Computed values

| formula | space group | system | lab value | theory | remark | result |
|---|---|---|---|---|---|---|
| ZrPbTe | P4/nmm | - | - | PET-OMAD-S (machine-learned potential) | - | bulk modulus 84 GPa |
| cotunnite hafnia | Pnma | -3% uniaxial strain parallel to [010] | unstrained HfO2 (phase not stated): band gap = 5.8 eV (approximate) | HSEsol | - | theoretical band gap 4.5 eV |
| AlBNP | P3m1 | -0.75% biaxial strain in the (0001) plane | - | HSE12s | - | theoretical smallest direct gap 2.265 eV |
| tetragonal Hf2SiAs3 | P-4m2 | - | - | r2SCAN | - | phonon-limited resistivity at 300 K 32 μΩ cm |
| thortveitite-type scandium disilicate | - | under an applied pressure of 12 GPa | - | revTPSS | - | theoretical band gap 4.9 eV |
| ThCr2Si2-type GdIr2Si2 | - | - | - | HSE06 | - | density of states within about 0.4 eV of the Fermi level 0.245 states/eV per atom; largest spin moment on one atom 7.143 μB |
| rhombohedral Zn2Pb3S3Se2 | R-3m | - | - | r2SCAN | without LO-TO splitting | highest zone-center phonon frequency 249 cm-1 |
| monoclinic K2NaN9 | C2/m | - | - | HSE06 | doubtful: it includes the strain energy of another functional's geometry | energy of mixing from KN3 and NaN3 in the R-3m structure 6.280 meV/atom |